Computed values

cubic zirconium nitride in Fm3̄m, self-supporting film (orientation (100), thickness 1.83 nm), 8-atomic-layer-thick film / PBEsol + non-self-consistent spin-orbit coupling on rescaled r2SCAN geometries / density of states at the Fermi level 0.310 states/(eV atom)
gas-phase dissociative ionization e⁻ + GaBr3(NCMe) → GaBr2(NCMe) + Br⁺ + 2 e⁻, NCMe: acetonitrile / PBE0-D3(BJ)//ωB97X-D3(BJ) (remark: not checked against measurements) / 0 K thermochemical threshold energy 15.48 eV
dissociative ionization of gas-phase CFBr₂ by electron impact to give CBr₂⁺ + F + 2e⁻ / CCSD(T)//ωB97X-D3(BJ) (remark: not checked against measurements) / 0 K thermochemical threshold energy 12.96 eV
one Cd atom on free-standing graphene with a divacancy whose 4 rim atoms are replaced by N / r2SCAN+rVV10 (remark: this method missed its lab check) / depth of the deepest binding site below the free-atom energy (positive if bound) 2.09 eV / penetration transition-state energy vs. free atom -1.37 eV / lowest-energy-site energy with respect to bulk cadmium -0.77 eV / energy at the through-sheet saddle point with respect to bulk cadmium -0.04 eV / relative energy of the deepest site (zero: adatom on pristine sheet) -1.92 eV / energy change from an adatom on the pristine sheet to the transition state for crossing the sheet -1.20 eV
tetragonal KNbO₃(001) film (space group P4mm) between two short-circuited NiO₂-terminated LaNiO₃(001) electrodes, monodomain ferroelectric of 17 cation planes with KO terminations, cubic-perovskite-type LaNiO₃ epitaxially strained to it, atomically sharp interfaces / spin-polarized r2SCAN+rVV10 on geometries relaxed without spin (remark: the same calculation in HSE06 missed its lab check; sensitive to spin; carriers spilled into the film in r2SCAN+rVV10, so barriers and fields reflect a pinned band edge, not the interface) / electron SBH at the interface on the tail side of the polarization vector 2.08 eV / electron barrier Φe at the interface with positive bound polarization charge 1.68 eV / hole Schottky barrier height with polarization pointing away from the interface -0.11 eV / Schottky barrier for holes ΦBp (P toward the contact) 0.30 eV
amorphous InGaZnO₄ generated with a cooling rate of 3 K/ps, Zn atom (bonded to 4 O; 2.47 Å from the defect) at interstitial H (charge -1; as a hydroxyl; nearest metals Ga at 2.4 Å, Zn at 2.5 Å, Ga at 2.5 Å, Zn at 2.7 Å and Zn at 2.8 Å) / HSE06 on r2SCAN geometries (remark: such values missed their lab check; a learned potential made the glass; it may ionize in a larger cell; metals trap two of the electrons, and in HSE06 such forms are almost never as stable as charge +1; includes a lasting rearrangement of the glass) / ⁶⁷Zn quadrupolar coupling constant C_Q 24.8 MHz
Br-substituted rutile TiO₂(110) (initially bare, 0.9 O/nm² replaced, 2 Br per O), 1.15 nm² surface cell / HSE06//r2SCAN+rVV10 (remark: a rebuilt layer, which a real surface needn't reach; sensitive to the slab's thickness) / valence band edge of the top half of the slab, referenced to the vacuum level -8.35 eV / conduction band minimum of the slab's upper half relative to vacuum -5.19 eV
the reactant complex of the gas-phase reaction Hf(CH3O)3Cp + HOSiH2OSiH2OH → Hf(OSiH2OSiH2OH)(CH3O)2Cp + CH3OH, singlet; second reactant: a molecular model of a pair of neighbouring silanols; surface modeled: silica / ωB97X-D3(BJ) / d(Hf–O) for the bond broken by the reaction 1.95 Å / Mayer bond order for the hafnium–oxygen bond that undergoes cleavage in the reaction 1.04 / d(H–O) for the bond broken by the reaction 0.97 Å / Mayer bond order for the hydrogen–oxygen bond that undergoes cleavage in the reaction 0.91 / Hf–O separation for the bond created by the reaction 2.24 Å / Mayer bond index of the Hf-O bond that the reaction creates 0.35
reaction Al(CH3CH(CH2)CH3)2(N(CH3)2)* → Al(CH3CH(CH2)CH3)2* + N(CH3)2* on Al-terminated Al3Ti(110) / optB88-vdW//rev-vdW-DF2 (remark: the same calculation in rev-vdW-DF2 missed its lab check) / activation barrier relative to the adsorbed reactant 0.86 eV / apparent activation barrier, referenced to the gas-phase reactant -1.10 eV
superlattice of alternating (110) layers of rock-salt MgO and BeO, 3 and 1 cation planes in turn, stress-free, space group Pm, pseudocubic axes a ≤ b, single domain at 0 K and fixed strain / LDA (remark: not checked against measurements; r2SCAN+rVV10 misses the rise in permittivity seen in real (Be,Mg)O films) / lowest principal static dielectric constant 8.06 / intermediate principal value of the static permittivity tensor 8.60 / static dielectric constant κ along the highest-permittivity principal axis 10.5
adsorbed atomic B on Si-terminated IrSi(011) (cell with b < a < c) / rev-vdW-DF2 / sum of net atomic Bader charges over the adsorbate 0.05 e / change in work function due to adsorption of one adsorbate per 1.57 nm² -0.02 eV / maximum harmonic vibrational wavenumber of the adsorbate 542 cm-1
tetragonal (P42/nmc) Hf0.5Zr0.5O2 with Y on 6.25% of the cation sites, compensating vacancies on 1.56% of the O sites and uncompensated vacancies on 1.56% of the O sites, stress-free, one quasi-random Hf15Zr15Y2O62 cell / HSE06 (remark: not checked against measurements) / average high-frequency dielectric constant ε∞ 4.69
gallium zinc oxide (amorphous, 5 Ga per 1 Zn), O atom (bonded to 3 Ga at 1.82 to 2.22 Å), defect-free, melt-quenched sample 1 / r2SCAN with semicore states (remark: such values missed their lab check; a learned potential made the glass) / ¹⁷O QCC (C_Q) 5.29 MHz
indium gallium oxide (amorphous, 3 In per 1 Ga), In atom (neighbours O at 2.04, 2.06, 2.07 and 2.07 Å; nearest metal In at 3.42 Å; 2.53 Å from the defect) at an O vacancy (charge +1; the missing O was bonded to 2 In and 1 Ga; nearest metals Ga at 1.8 Å, In at 2.5 Å, In at 2.6 Å, Ga at 2.9 Å and In at 3.6 Å) / r²SCAN (remark: a learned potential made the glass; it may ionize in a larger cell; this form is never the stable one in HSE06) / site-projected s spin magnetisation (PAW sphere) 0.004 electrons / l = 1 projected spin population in the atom's PAW augmentation sphere 0.003 electrons / d-projected spin population within the atomic PAW sphere 0.004 electrons
am-Ga₂O₃, Ga atom (neighbours O at 1.86, 1.88, 1.88 and 1.90 Å; nearest metal Ga at 2.89 Å; 4.12 Å from the defect) at an O vacancy holding one H (charge 0; as H on metal; the missing O was bonded to 2 Ga; nearest metals Ga at 1.2 Å, Ga at 2.2 Å, Ga at 3.2 Å, Ga at 3.5 Å and Ga at 3.5 Å) / r²SCAN (remark: not checked against measurements; a learned potential made the glass; this method's Ga and In couplings were 30 to 70% too small in two measured radicals; the isotropic part lacks core polarization; this form is never the stable one in HSE06) / isotropic ⁶⁹Ga hyperfine interaction A_iso 100 MHz / gallium-69 principal hyperfine value of least magnitude 97.0 MHz / ⁶⁹Ga HFC tensor principal value of intermediate magnitude 97.0 MHz / largest-magnitude principal component of the gallium-69 hyperfine interaction 106 MHz
a Si dangling bond (backed by one Ge, one O and one Si) near the interface of HfO2/SiO2 on Si0.75Ge0.25(001) strained to Si, 0.6 Å into the Si0.75Ge0.25 from interface 1, the upper (001) face of Si0.75Ge0.25 against SiO2, total charge 0, reaction: Si-H + H2O → Si-OH + H2 / r2SCAN + transition-state theory with a kT/h prefactor (remark: one path at one site in one model; not checked against measurements) / log10 of the ZPE-corrected forward rate constant in s⁻¹ at 125 °C -29.4 / log10 of the ZPE-corrected forward rate constant in s⁻¹ at 400 °C -11.9